Calculated properties

1. MgCd2O3 [Cmc2_1]: r²SCAN powder SHG coefficient 10.2 pm/V, largest nonlinear optical coefficient d with fundamental and second harmonic polarised in the same direction 24.6 pm/V, nonlinear optical Miller delta δM 0.291 pm/V
2. Cu2GaAlSe2S2 [C2]: r²SCAN powder SHG coefficient 10.2 pm/V, largest nonlinear optical coefficient d with fundamental and second harmonic polarised in the same direction 17.2 pm/V, nonlinear optical Miller delta δM 0.041 pm/V